diamond cubic Si, Cr_i-Al_Si associate, charge +1, spin 2, about Cs symmetry, nucleus: Si with 4 Si at 2.33 to 2.42 Å and 1 Cr at 2.53 Å, 2.53 Å from the atom with the most spin, mean of 2 alike
functional: HSE06 hybrid DFT
net spin on the atom (in its Voronoi cell): 0.051 electrons
net s spin on the atom (in its PAW sphere): -0.003 electrons
net p spin on the atom (in its PAW sphere): 0.004 electrons
net d spin on the atom (in its PAW sphere): 0.007 electrons

GaN (space group F-43m, no. 216), antimony replacing nitrogen at the intrinsic stacking fault on the (111) plane, q = 0
functional: r2SCAN meta-GGA
Bader charge of Sb (on the site nearest the fault plane): -0.71 e
distance from Sb to its nearest atom (on the site nearest the fault plane): 2.369 Å
Bader charge of Sb (far from the fault): -0.67 e
distance from Sb to its nearest atom (far from the fault): 2.363 Å
relaxation volume (far from the fault): 24.5 Å³

hydroxylated m-HfO2(-111) with terminal and bridging OH coverages of 2.3 and 2.3 nm⁻², C atom (in C3H9HfO3; bonded to 3 H and O; one of 3 alike) of the adsorbed product of the step O-H* + Hf(OMe)4 → O-Hf(OMe)3* + MeOH, 0.76 nm⁻² coverage
functional: HSE06 ΔSCF on r²SCAN+rVV10 geometries
remark: not checked against measurements; the product may have lower forms
core-level C 1s binding-energy shift (relative to C bonded to 3 H and O in gaseous Hf(OMe)4): 0.01 eV

DEZn adsorbed on clean Ru(0001), coverage 0.63 per nm², reacted: split into ZnC2H5 (on Ru) and C2H5 (on Ru), 1 Zn-C bond opened
functional: r²SCAN+rVV10
nonlocal dispersion term of the adsorption energy: -0.62 eV

an isolated pair of neutral Ar and Y atoms, lowest electronic state found, relative to the separate atoms
functional: scalar-relativistic ωB97M-V
remark: not checked against measurements
interaction energy (0.6 Å apart): 756.4 eV
interaction energy (0.7 Å apart): 477.1 eV
interaction energy (0.8 Å apart): 312.6 eV
interaction energy (0.9 Å apart): 206.8 eV
interaction energy (1 Å apart): 138.0 eV
interaction energy (1.1 Å apart): 94.20 eV

Si0.5Ge0.5(100)-(2×1), with one Cl on each dimer atom, etch step (*Si)2GeCl2 + HCl(g) → (*Si)GeCl3 + *SiH (HCl breaking the Ge-Si back bond; once the site has reacted with 1 Cl2), one Ge at the site coordinated before the step to Cl at 2.14 and 2.24 Å and Si at 2.37 and 2.46 Å, 1.22 nm² simulation cell
functional: r²SCAN+rVV10
remark: this method missed its lab check on barriers; includes the strain of a crowded layer; one random arrangement of the alloy
activation barrier (from the adsorbed state): 1.46 eV
transition-state energy (relative to the separated reactants): 1.27 eV
reverse barrier: 2.12 eV
overall barrier (largest rise from any state to a later one): 1.46 eV

Cl-terminated Si(001)-(2×1) under +1.5% biaxial strain, reaction C (second layer) + Si (top layer) → C (top layer) + Si (second layer) (direct exchange between the top two layers; the two bonded atoms swap places directly, with no adatom or vacancy to help), surface cell area 2.44 nm²
functional: transition-state theory on rev-vdW-DF2//r²SCAN+rVV10
remark: not checked against measurements
log10 of the rate constant of crossing the barrier in s⁻¹ (400 °C): -7.1
log10 of the rate constant of crossing the barrier in s⁻¹ (600 °C): -2.4
log10 of the rate constant of crossing the barrier in s⁻¹ (800 °C): 0.5
log10 of the rate constant of crossing the barrier in s⁻¹ (1000 °C): 2.5

AlEt3 adsorbed on bare Ni(111), undissociated, 1.20 molecules/nm²
functional: rev-vdW-DF2
remark: at best metastable, as a reacted form is lower in r2SCAN+rVV10
shortest bond from adsorbate Al to surface Ni: 2.35 Å

short-circuited SrNbO3(001)/wurtzite AlN(0001)/SrNbO3(001) capacitor with SrO-terminated electrodes, 8-cation-plane slab, perovskite SrNbO3 (cubic phase) strained in plane to fit the ferroelectric, abrupt interfaces, no domain walls
functional: r²SCAN+rVV10
remark: not checked against measurements; the electrode is strained by up to 5.7%; an electrode reconstructed; sensitive to spin
electric displacement field in the film's middle: 117.4 μC/cm²

OH/NH-terminated β-Si3N4(0001) (6.0 OH nm⁻², 6.0 NH nm⁻²), reaction O-H* + SiMe3(NMe2) → O-SiMe3* + HNMe2 (first ligand exchange), surface cell area 1.50 nm²
functional: RPBE//r²SCAN+rVV10
remark: not checked against measurements
adsorption energy before reaction (negative if bound): -0.05 eV
reaction energy (from the separated reactants to the separated products): -0.47 eV
reaction energy (from the separated reactants to the separated products, at the best site found): -0.52 eV
reaction energy (from the separated reactants to the adsorbed products, before desorption): -0.76 eV
desorption energy of the gaseous product: 0.29 eV

β-Ga2O3 (space group C2/m) doped with 1.6×10²¹ cm⁻³ Mo (4.17% substitution on the Ga sublattice), neutral dopants periodically arranged on sites with 6-fold oxygen coordination, undoped lattice constants from r2SCAN, SOC omitted
functional: HSE06 on r²SCAN geometries
remark: not checked against measurements
shift of the valence band edge on doping (aligned at the host's cores): -0.032 eV
spectral weight kept by the valence band edge: 98 %
share of the valence band edge on Mo: 0.1 %
spin splitting of the valence band edge (minority minus majority): 0.028 eV
shift of the conduction band edge on doping (aligned at the host's cores): 0.128 eV
spectral weight kept by the conduction band edge: 97 %

thermal (plasma-free) ALD of Rh on Rh(111), RhH(PF3)4 + H2 chemistry, doses: 10 Pa for 2 s then 100 Pa for 10 s, with 5 s purges
functional: a mean-field microkinetic model on r²SCAN+rVV10//rev-vdW-DF2 (worse than guessing on published processes)
remark: this model missed its lab check; the slab's lower magnetic state isn't used; no growth of Rh, with solid Rh2P favoured; that may be false, as this functional puts deposition too far uphill; the precursor alone deposits more if its residues can form a compound; not yet steady; a gap in growth may be false, as a full layer can jam in the model
net Rh growth per cycle (300 °C): 0.040 atoms/nm²

gaseous GeCl2(OEt), name: dichloro(ethoxo)germanium
functional: B2GP-PLYP-D3(BJ)//ωB97X-D3(BJ)
remark: not checked against measurements
vertical ionization energy: 8.95 eV
adiabatic ionization energy: 7.84 eV
vertical electron affinity: 2.37 eV
adiabatic electron affinity: 3.48 eV
anion vertical detachment energy: 4.28 eV

amorphous 4:2:3 indium-gallium-zinc oxide, O atom (bonded to 1 In, 1 Ga and 2 Zn; 3.56 Å from the defect) at an O vacancy holding one H (charge +1; as H on metal; the missing O was bonded to 2 In and 2 Ga; nearest metals Ga at 1.8 Å, Ga at 2.1 Å, In at 2.5 Å, In at 2.5 Å and Zn at 3.2 Å)
functional: r2SCAN meta-GGA
remark: not checked against measurements; a learned potential made the glass; without the cell's charged background, about 0.2 eV higher per unit of positive charge; with the core hole its sign may differ
initial-state O 1s binding-energy shift (relative to its element's mean in the defect-free film): -0.05 eV
initial-state O 1s binding-energy shift (relative to the same atom without the defect): 0.09 eV

the aqueous cleavage of the Si-N bond of Si(NH2)2-NH in the ring Si(NH2)2NH(SiH2NH) (a cluster model of silicon nitride) by acid hydrolysis with H3O⁺, 3 further explicit waters, etchant at 1 mol/L, an alternative to the lowest path found, associative path
functional: LC-ωPBE-D3(BJ)/SMD//B3LYP-D4
remark: this method missed its lab check; ωB97M-V's Si-N barriers are far below those from measured etch rates
Gibbs energy barrier at 25 °C (largest rise from the reactants or any minimum reached first): 17.2 kJ/mol

clean W(110), tetraisopropoxohafnium adsorbed on a full inhibitor layer of aniline (bound by aniline → C6H6N* + ½ H2; 2.0 per nm²), less one molecule per cell,, 1.48 nm² slab cell, gas phase at 10 Pa
functional: transition-state theory on r²SCAN+rVV10
remark: not checked against measurements; with estimated vibrations
log10 of the equilibrium fractional coverage by the intact molecule, ignoring reactions (250 °C): 0.0

oxygen vacancy in W(110)/a-Al2O3/W(110) stack, in a-Al2O3, 7.2 Å from the outermost atomic plane of the electrode at interface 1, coordinated by 3 Al, 8.8×10¹³ cm⁻²
functional: HSE06 hybrid DFT
remark: one site in one model
charge state at the electrode's Fermi level: 0.00 e
shortest distance across the vacancy, Al-Al: 2.74 Å

gas-phase dissociative electron attachment e⁻ + MoCpCl → MoCp + Cl⁻
functional: r²SCAN-D4//ωB97X-D3(BJ)
remark: not checked against measurements
thermochemical threshold energy at 0 K: 1.70 eV

formation of cyclo[CH2CH2CH2CHCH]* and H* from cyclo[CH2CH2CH2CH2CH]* on the CoSi(100) facet with Co/Si termination
functional: RPBE//rev-vdW-DF2
activation barrier from the adsorbed reactant: 0.59 eV

the gas-phase dissociative electron attachment e⁻ + SiEt(OMe)2 → SiEt(OMe) + OCH3⁻
functional: r²SCAN-D4//ωB97X-D3(BJ)
remark: not checked against measurements
thermochemical threshold energy at 0 K: 2.03 eV

amorphous TiO2 surface with an OH density of 4.1 nm⁻², reaction [C6H6N]* + TiCl4 → Cl* + [C6H6N]TiCl3 at a full inhibitor layer of aniline (bound by aniline + OH* → C6H6N* + H2O; 2.7 per nm²), 1.46 nm² surface unit cell
functional: r²SCAN+rVV10
remark: not checked against measurements; a lower path may exist; from a constrained structure, not a true saddle; one patch of a glass that a learned potential made; the products lie above the transition state; the top may be a constrained point on the way into the layer
transition-state energy (relative to the separated reactants): -0.63 eV

water-induced Si–O bond rupture in a low-κ organosilicate modeled as a Si(CH3)2(OH)-OSi(OH)3 cluster in aqueous solution, extra explicit H2O: 3, medium: pure water, mechanism: associative
functional: ωB97M-V/SMD//B3LYP-D4
remark: this method missed its lab check; in ωB97M-V/SMD it lies below a neighboring minimum, so is no barrier from that side
Gibbs energy of the first transition state relative to the separated reactants (Si-O forms and 2 H transfers, 25 °C): 117.5 kJ/mol
Gibbs energy of the second transition state relative to the separated reactants (H transfer, 25 °C): 114.5 kJ/mol

reaction of HF(aq) with the low-k SiOCH model cluster Si(CH3)3-CH3 that cleaves the Si–C bond, 3 additional explicit water molecules, 1 M etchant, direct pathway without adduct formation
functional: ωB97M-V/SMD//B3LYP-D4
remark: this method missed its lab check
Gibbs energy of the reactant complex relative to the separated reactants (25 °C): 27.2 kJ/mol
Gibbs energy of the first transition state relative to the separated reactants (H transfer, 25 °C): 161.2 kJ/mol
Gibbs energy of the intermediate relative to the separated reactants (with the bond whole, 25 °C): 143.8 kJ/mol
Gibbs energy of the second transition state relative to the separated reactants (Si-F forms and Si-C breaks, 25 °C): 150.9 kJ/mol
Gibbs energy of the product complex relative to the separated reactants (25 °C): -92.0 kJ/mol

NiAl (space group Pm-3m, no. 221), N_i migration, at the highest-energy saddle point for 3D diffusion, N coordinated by 2 Al and 2 Ni
functional: r2SCAN meta-GGA
shortest N-Al distance: 1.81 Å
shortest N-Ni distance: 1.87 Å
distance of N from the nearest ideal Al site: 1.59 Å
length of N's hop: 1.43 Å